ScCoB4 (Pbam, orthorhombic) | DFT-r2SCAN | ⟨ε2^inter⟩ (800–2500 nm) 27